Computed values

| crystal | system | method | remark | result |
|---|---|---|---|---|
| gas-phase reaction [CuBr]2 → 2 CuBr | - | a collision-limit estimate on PBE0-D3(BJ) | not checked against measurements | log10 of the upper limit to the high-pressure-limit rate constant (s⁻¹) at 200 °C -7.1; log10 of the upper limit to the high-pressure-limit rate constant (s⁻¹) at 300 °C -3.0; log10 of the upper limit to the high-pressure-limit rate constant (s⁻¹) at 400 °C -0.1 |
| In2O3 in the amorphous state | O atom (bonded to 4 In; 2.53 Å from the defect) at interstitial H (charge -1; as a hydroxyl; nearest metals In at 2.5 Å, In at 2.5 Å, In at 2.6 Å, In at 2.8 Å and In at 2.8 Å) | HSE06 on r²SCAN geometries | such values missed their lab check; a learned potential made the glass; it may ionize in a larger cell; metals trap two of the electrons, and in HSE06 such forms are almost never as stable as charge +1; includes a lasting rearrangement of the glass | ¹⁷O quadrupole coupling C_Q (eQV_zz/h) 1.57 MHz |